{"formula": "InCuO", "sg": "P-42m, #111", "xc": "r²SCAN", "formation energy from the elements [eV/atom]": -0.5}
{"formula": "ZrZn3", "sg": "P63/mmc, #194", "xc": "SevenNet-0 (machine-learned potential)", "formation energy from the elements [eV/atom]": -0.3}
{"formula": "Ni2Pd", "sg": "P-6m2, #187", "xc": "SevenNet-l3i5 (machine-learned potential)", "formation energy from the elements [eV/atom]": 0.1}
{"formula": "PbCd2S2Se", "sg": "P3m1, #156", "xc": "PET-MAD-S 1.6 (machine-learned potential)", "formation energy from the elements [eV/atom]": -0.7}
{"formula": "KAsO2", "sg": "R-3m, #166", "xc": "GGA-PBE", "formation energy from the elements [eV/atom]": -1.0}
{"formula": "Zn2VGe2", "sg": "Imm2, #44", "xc": "PET-OMat-S (machine-learned potential)", "formation energy from the elements [eV/atom]": 0.1}
{"formula": "NbZrS2Te2", "sg": "P-6m2", "xc": "rVV10", "formation energy from the elements [eV/atom]": -0.8}
{"formula": "TaMoCo6", "sg": "P-6m2, #187", "xc": "MACE-MPA-0 (machine-learned potential)", "formation energy from the elements [eV/atom]": -0.1}